First-principles data

Within r²SCAN, interstitial O in amorphous In-Ga-Zn oxide (In:Ga:Zn = 2:1:2) (charge -1, with O bonded to Ga at 2.00 Å, In at 2.24 Å, In at 2.24 Å) (remark: a learned potential made the glass) is found to have a Bader charge on that O atom of -1.06 e.
amorphous indium zinc oxide (In:Zn = 1:1 in atomic ratio) with interstitial oxygen (net charge -1, bond distances: O-Zn 1.97 Å, O-In 2.21/2.55 Å) was studied in r²SCAN (remark: a learned potential made the glass; a lower form of another sort isn't counted), where its Bader charge on that O atom equals -0.90 e.
Within r²SCAN, interstitial O in amorphous Ga-Zn oxide (Ga:Zn = 2:1) (charge -1, with O bonded to Zn at 1.96 Å, Ga at 2.03 Å, Ga at 2.07 Å) (remark: a learned potential made the glass) is found to have a Bader charge on that O atom of -0.92 e.
O at an interstitial site in amorphous In-Ga-Zn oxide (In:Ga:Zn = 3:1:2 at. ratio) (charge -1, with O bonded to In at 2.26 Å, In at 2.30 Å) was studied in r²SCAN (remark: a learned potential made the glass; a lower form of another sort isn't counted; the holes would rather be in the valence band), where its Bader charge on that O atom equals -0.92 e.
O at an interstitial site in amorphous In-Ga-Zn oxide (In:Ga:Zn = 4:1:1 at. ratio) (charge -1, with O bonded to Ga at 1.92 Å, Zn at 2.03 Å, In at 2.14 Å) was studied in r²SCAN (remark: a learned potential made the glass), where its Bader charge on that O atom equals -1.09 e.
Within r²SCAN, amorphous gallium zinc oxide (Ga:Zn = 5:1 in atomic ratio) with interstitial oxygen (charge state -1, bond lengths O–Ga 1.86 and 1.89 Å, O–Zn 1.93 Å) (remark: a learned potential made the glass) is found to have a Bader charge on that O atom of -1.29 e.
interstitial O in amorphous InGaZnO4 (charge -1, with O bonded to Ga at 1.93 Å, Zn at 1.99 Å, Ga at 2.03 Å) was studied in r²SCAN (remark: a learned potential made the glass), where its Bader charge on that O atom equals -1.00 e.
Within r²SCAN, amorphous indium gallium oxide (In:Ga = 1:1 in atomic ratio) with interstitial oxygen (charge -1, with O bonded to Ga at 2.03 Å, In at 2.15 Å, Ga at 2.15 Å) (remark: a learned potential made the glass) is found to have a Bader charge on that O atom of -1.00 e.
Within r²SCAN, interstitial O in amorphous In-Ga oxide (In:Ga = 2:1) (charge -1, with O bonded to Ga at 1.98 Å, Ga at 2.07 Å, In at 2.44 Å) (remark: a learned potential made the glass) is found to have a Bader charge on that O atom of -0.99 e.
interstitial O in amorphous In2O3 (charge -1, with O bonded to In at 2.25 Å, In at 2.25 Å, In at 2.33 Å) was studied in r²SCAN (remark: a learned potential made the glass), where its Bader charge on that O atom equals -0.93 e.
amorphous indium gallium oxide (In:Ga = 1:5 in atomic ratio) with interstitial oxygen (charge -1, with O bonded to Ga at 1.86 Å, Ga at 1.93 Å) was studied in r²SCAN (remark: a learned potential made the glass), where its Bader charge on that O atom equals -0.92 e.
amorphous indium zinc oxide (In:Zn = 1:3 in atomic ratio) with interstitial oxygen (charge -1, with O bonded to Zn at 1.91 Å, Zn at 1.98 Å, Zn at 2.06 Å, Zn at 2.41 Å) was studied in r²SCAN (remark: a learned potential made the glass; a lower form of another sort isn't counted; the holes would rather be in the valence band), where its Bader charge on that O atom equals -0.98 e.
O at an interstitial site in amorphous In-Ga-Zn oxide (In:Ga:Zn = 2:3:1 at. ratio) (charge -1, with O bonded to Zn at 1.94 Å, Ga at 2.10 Å, In at 2.19 Å) was studied in r²SCAN (remark: a learned potential made the glass; a lower form of another sort isn't counted), where its Bader charge on that O atom equals -1.05 e.
Within r²SCAN, O at an interstitial site in amorphous In-Ga-Zn oxide (In:Ga:Zn = 2:1:1 at. ratio) (Q = -1, O coordination: 3 × In at 2.13, 2.16, 2.25 Å) (remark: a learned potential made the glass) is found to have a Bader charge on that O atom of -0.98 e.
O at an interstitial site in amorphous In-Ga-Zn oxide (In:Ga:Zn = 5:1:6 at. ratio) (net charge -1, bond distances: O-Ga 1.91 Å, O-In 2.14/2.20 Å) was studied in r²SCAN (remark: a learned potential made the glass), where its Bader charge on that O atom equals -1.02 e.
Within r²SCAN, amorphous indium zinc oxide (In:Zn = 2:1 in atomic ratio) with interstitial oxygen (Q = -1, O coordination: 3 × In at 2.15, 2.20, 2.33 Å) (remark: a learned potential made the glass) is found to have a Bader charge on that O atom of -1.02 e.
Within r²SCAN, interstitial O in amorphous Ga2O3 (charge -1, with O bonded to Ga at 1.94 Å, Ga at 2.04 Å) (remark: a learned potential made the glass) is found to have a Bader charge on that O atom of -0.91 e.
Within r²SCAN, amorphous indium zinc oxide (In:Zn = 5:1 in atomic ratio) with interstitial oxygen (charge -1, with O bonded to Zn at 2.02 Å, Zn at 2.02 Å, In at 2.13 Å, In at 2.63 Å) (remark: a learned potential made the glass; a lower form of another sort isn't counted) is found to have a Bader charge on that O atom of -1.09 e.
Within r²SCAN, O at an interstitial site in amorphous In-Ga-Zn oxide (In:Ga:Zn = 1:1:2 at. ratio) (Q = -1, O coordination: 3 × In at 2.14, 2.17, 2.44 Å) (remark: a learned potential made the glass) is found to have a Bader charge on that O atom of -0.95 e.
O at an interstitial site in amorphous In-Ga-Zn oxide (In:Ga:Zn = 1:2:1 at. ratio) (charge -1, with O bonded to Ga at 1.86 Å, Zn at 2.01 Å, In at 2.07 Å) was studied in r²SCAN (remark: a learned potential made the glass), where its Bader charge on that O atom equals -1.26 e.